DFT results

formula; symmetry; case; method; remark; result
La3Si2(001) surface; P4/mbm, tetragonal; outermost layer LaSi2, subsurface 2 La; r²SCAN; -; work function Φ 2.77 eV
1T-zirconium disulfide; P-3m1, trigonal; Li interstitial defect (Li_i), under the most favorable growth conditions for the defect; r2SCAN+rVV10 with HSE06 band edges; -; "defect formation energy at the valence band maximum (q = +1) -1.47 eV; defect formation energy at the valence band maximum (q = 0) 0.19 eV"
diamond-cubic Ge; Fd-3m; Si on Ge's site; HSE06; -; net spin moment at charge 0 0 μ_B
MnPS3; C2/m; neutral P vacancy, P-rich; r2SCAN+rVV10; -; ΔE_f 2.53 eV
ZrO2; P42/nmc; neutral O vacancy, O-rich; r²SCAN; -; ΔE_f 6.19 eV
Ba3Ga3N5; C2/c; (001) surface, ending in half a plane of Ba over N; r²SCAN; -; "energy of filled surface states above the top of the valence band 0.20 eV; offset of the empty surface band minimum below the bulk CBM 1.61 eV; average surface stress (f_xx + f_yy)/2 (positive in tension) 0.5 N/m"
RuRh4Al5(001) surface; P4/mmm, tetragonal; outermost layer half a plane of Al, subsurface Rh, Al and Rh; r²SCAN; -; average surface stress (f_xx + f_yy)/2 (positive in tension) 2.4 N/m
ScSbSe3; R3m, rhombohedral; Zr replacing Sc (Zr_Sc), under the most favorable growth conditions for the defect; r2SCAN+rVV10 with HSE06 band edges; further charges may be stable; "defect formation energy at the valence band maximum (q = +1) -0.24 eV; defect formation energy at the valence band maximum (q = -1) 1.28 eV; defect formation energy at the valence band maximum (q = -2) 2.39 eV"